First-principles data

compound; case; method; remark; result
tetragonal (P42/nmc) Hf0.5Zr0.5O2 with Ni on 9.38% of the cation sites and compensating vacancies on 4.69% of the O sites; stress-free, one quasi-random Zr15Hf14Ni3O61 cell; r²SCAN+rVV10; "this method missed its lab check; the tetragonal cell is distorted, and is tetragonal only on average"; "average low-frequency dielectric constant at constant strain 31.0; lowest principal clamped static permittivity ε^S 20.2; intermediate principal value of the clamped static dielectric tensor 30.8; highest principal component of the static clamped-strain permittivity 41.8"
the reaction AlF3* → AlF2* + F* on Mo(111); -; harmonic transition-state theory on r²SCAN+rVV10//rev-vdW-DF2; the same calculation in rev-vdW-DF2 missed its lab check on barriers; "log10 k_fwd (s⁻¹) at 200 °C 2.4; log10 k_fwd (s⁻¹) at 300 °C 4.2; log10 k_fwd (s⁻¹) at 400 °C 5.6; log10 of the reverse rate coefficient in s⁻¹ per surface site at 300 °C, for unit coverages of the reacting species 9.8; base-10 logarithm of the reactive sticking coefficient at 300 °C 0.0"